First-principles data

We ran PBE0@PBE on a 2D sheet of monoclinic BiBr3 (bismuth bromide) (P2_1/c, monoclinic) (1 monolayer) and found that its computed band gap is 4.49 eV.
When a (100) surface slab of ordered Cd0.5Hg0.5S (thickness ≈ 10 Å, indexed as {110} in the underlying cubic cell, Te substituted for the outermost S) is calculated with sX-LDA, the computed band gap is 0.96 eV.
We ran HISS+SOC on the (100) surface of Sr4BiBr5 (C2/m) (9.2 Å film) and found that its computed band gap is 2.00 eV.
When the (010) surface plane of monoclinic ordered Hf0.5Ti0.5MoN2 (C2/m, monoclinic) (film thickness 5.8 Å) is calculated with HISS, the computed band gap is 0.00 eV.
When the (110) surface plane of monoclinic Nb2RuTe4 (C2/m, monoclinic) (film thickness 10.6 Å) is calculated with HSE06 hybrid DFT (remark: doubtful), the computed band gap is 0.40 eV.
When a 2D sheet of monoclinic TiSn2TaS8 (P2/m, monoclinic) (1 monolayer) is calculated with rVV10, the computed band gap is 0.00 eV.
When the (11-20) surface of BaYPd2Ga2 (P-3m1) (4.5 Å film) is calculated with HSE06 hybrid DFT, the computed band gap is 0.00 eV.
When orthorhombic ordered Sn0.5Ge0.5N (Ima2, orthorhombic) is calculated with r2SCAN+D3(BJ), the computed band gap is 0.90 eV.
We ran HISS+SOC on a 2D sheet of hexagonal MoTe2 (molybdenum ditelluride) (P-6m2, hexagonal) (3L) and found that its computed band gap is 1.15 eV. As measured, MoTe2 (phase not stated) has an optical gap of 1.1 eV (monolayer, approximate optical transition energy).
We ran HSE06 hybrid DFT on orthorhombic LiGdO2 (Pnma, orthorhombic) and found that its computed band gap is 5.79 eV.
We ran HISS on tetragonal Mg2La3In (P4/mmm, tetragonal) and found that its computed band gap is 0.00 eV.
We ran HSEsol on the (11-20) surface plane of hexagonal Ti4SiC2S (P-6m2, hexagonal) (film thickness 4.6 Å) and found that its computed band gap is 0.00 eV.